formula & symmetry & system & functional & remark & result \\
\hline
TaRu₃Si₂ & P4/mmm & (110) facet, thickness t = 8.2 Å & r2SCAN meta-GGA & - & workfunction 4.8 eV \\
Cs₂Y₂S₃Te & P3m1 & (11-20) facet, thickness t = 8.3 Å & r2SCAN meta-GGA & - & ionization potential 4.1 eV \\
CaFeGe2O6 & C2/c & (001) surface, 5.2 Å film & r2SCAN meta-GGA & - & E_surf 0.9 J/m² \\
HgZn4S2Te3 & Cm & neutral S vacancy (next to 4 Zn), 30-atom cell, from the pure elements & AM05 & doubtful: it includes the strain energy of another functional's geometry & formation energy 3.6 eV \\
La₂BiS & R-3m & (10-10) facet, thickness t = 7.6 Å & DFT (PBEsol) & - & workfunction 3.0 eV \\
BaTiS₄ & C2/c & Zr atom occupying a Ti lattice site (Zr_Ti), 1/8 substitution & r2SCAN meta-GGA & - & energy of substitution -0.6 eV \\
Hf₃Zr₅N₈ & P-1 & O atom occupying a N lattice site (O_N) (site 2 of 4), 1/16 substitution & DFT (PBEsol) & - & energy of substitution -1.2 eV \\
CoOsF₆ & R-3 & Cr atom occupying a Co lattice site (Cr_Co), 1/4 substitution & DFT (PBEsol) & doubtful: two programs disagree under PBEsol & energy of substitution -2.0 eV \\
TiTa2NbC3 & R3m & neutral C vacancy (next to 3 Nb and 3 Ta), 28-atom cell & BLYP & - & DOS near EF (about ±0.4 eV) 0.551 states/eV per atom \\
CdZn2S3 & Imm2 & (100) surface, 5.8 Å film & HSE06 hybrid DFT & - & nearest-neighbor distance averaged over all atoms 2.323 Å; height difference between the highest and lowest nuclei in the film 4.276 Å; minimum interatomic distance 2.260 Å \\
LaMnAl₁₁ & P-1 & Ni atom occupying an Al lattice site (Ni_Al) (next to 10 Al), 1/22 substitution & r2SCAN+rVV10 & - & DOS near EF (about ±0.4 eV) 0.419 states/eV per atom \\
Cr₂CoGaO₆ & R3 & - & DFT (PBEsol) & - & B0 240 GPa \\
TiP₂O₆F₂ & P-3m1 & 2D slab, thickness of 2 layers & HISS & - & ionization potential 9.8 eV \\
A15 Mo₃Ge & - & - & r2SCAN meta-GGA & - & average volume per atom 15 A^3/atom \\
NbWS2Se2 & P3m1 & neutral Se vacancy (site 4 of 4), 48-atom cell & r2SCAN meta-GGA & - & DOS near EF (about ±0.4 eV) 0.289 states/eV per atom \\
YGe₂NbO₆ & Amm2 & (010) facet, thickness t = 12.4 Å & HSE06 hybrid DFT & - & E_surf 0.5 J/m² \\
YCuZn & P-62m & - & r2SCAN meta-GGA & - & length of lattice vector a 7.120 Å; c 3.801 Å; D_calc 6.502 g/cc; nearest-neighbor distance averaged over all atoms 2.708 Å; minimum interatomic distance 2.562 Å \\
TiMnSe₄ & C2/m & 2D slab, 1 ML & r2SCAN+rVV10 & - & workfunction 5.5 eV \\
Zr₂FeSi₂ & P4/mbm & - & DFT (PBEsol) & - & formation energy per atom -0.8 eV atom⁻¹ \\
Cd₃STe₂ & P3m1 & Ag atom occupying a Cd lattice site (Ag_Cd) (next to 1 S and 3 Te), 8.33% Ag doping & OFR2 & doubtful: the moment doesn't fit the electron count, so bands are partly filled on this k-mesh & total spin moment ms of the cell 0.555 μB; largest on-site spin moment 0.069 μB \\
PdCuBr₆ & C2/m & - & DFT-LDA & - & magnetic moment 0.0 Bohr magnetons per atom \\
Ag₂CuSbS₄ & I-42m & Te atom occupying a S lattice site (Te_S), 1/16 substitution & r2SCAN meta-GGA & - & length of lattice vector a 5.496 Å; c 12.10 Å; average of the 4 shortest interatomic distances from the doping site 2.724 Å; relative change in mean atomic volume 2.037 % \\
Pd₂Ni₂Zn₃ & R-3m & (110) facet, thickness t = 10.5 Å & DFT (PBEsol) & - & E_surf 1.7 J/m² \\
BaCa3Se4 & P4/mmm & (110) surface, 6.1 Å film & EV93 & - & calculated Eg^dir 2.367 eV \\